Calculations on CaLaPd4Sn2 in No. 187 with DFT-r2SCAN yield a formation energy of -0.81 eV per atom. Calculations on NaPbNpBr6 in No. 163 with DFT-HSE06 yield a computed least direct gap of 3.60 eV.